DFT results

At the r2SCAN+rVV10 level, B₄As₃N (space group P4̄3m) shows a mixing enthalpy with respect to F4̄3m BN and F4̄3m BAs of 477.2 meV/atom.